Calculated properties

α-cristobalite SiO2(101) with 4.9 single silanols per nm², reaction aniline → NHPh* + H* (by N-H scission, opening one of the surface's Si-O bonds), 1.63 nm² cell, gas at 10 Pa by transition-state theory on rev-vdW-DF2//r2SCAN+rVV10 (remark: this method missed its lab check on sticking probabilities; with estimated vibrations) -> log10 of the rate constant of the reaction from the adsorbed state in s⁻¹ (250 °C) -6.8